La3Ni4Si4 (Immm) by the RPA on a reaction (on r²SCAN's orbitals, with some energies from r²SCAN) (remark: from its rivals) -> RPA energy released on N₂ uptake 4.31 eV per molecule